{"formula": "zinc-blende SiGe", "sg": "F-43m", "case": "vacancy of Ge next to a vacancy of Si, an ordered alloy, charge -3, spin 1/2, about C1 symmetry, nucleus: Ge with 3 Si at 2.42 to 2.44 Å, with the most spin", "xc": "r²SCAN on HSE06 geometries", "remark": "sensitive to the k-mesh; the isotropic part lacks core polarization", "⁷³Ge Fermi contact hyperfine interaction [MHz]": -176, "anisotropic ⁷³Ge hyperfine coupling constant b (A∥ = a + 2b) [MHz]": -10.8}